{"formula": "Cd2PI", "sg": "#160", "case": "under biaxial strain of +1.5% in the (0001) plane, other dimensions fixed", "xc": "PBEsol", "strain-induced change in total energy [meV per atom]": 4.036, "average in-plane stress (σxx + σyy)/2 (tensile > 0) [GPa]": 1.466}
{"formula": "ordered Cd0.25Mg0.75S0.5Se0.5", "sg": "#35", "case": "+1.5% equibiaxial strain in (001)", "xc": "PET-OMAD-S (machine-learned potential)", "strain-induced change in total energy [meV per atom]": 1.419, "average in-plane stress (σxx + σyy)/2 (tensile > 0) [GPa]": 0.596}
{"formula": "Ga5AlN6", "sg": "#146", "case": "-1.6% equibiaxial strain in (0001)", "xc": "PET-OMat-S (machine-learned potential)", "strain-induced change in total energy [meV per atom]": 7.957, "average in-plane stress (σxx + σyy)/2 (tensile > 0) [GPa]": -7.027}
{"formula": "ordered Ga0.75Al0.25P0.5As0.5", "sg": "#38", "case": "+2.4% uniaxial deformation along [010], cell otherwise fixed", "xc": "GFN1-xTB (tight binding)", "strain-induced change in total energy [meV per atom]": 4.382, "stress along the uniaxial loading direction (positive for tension) [GPa]": 2.543}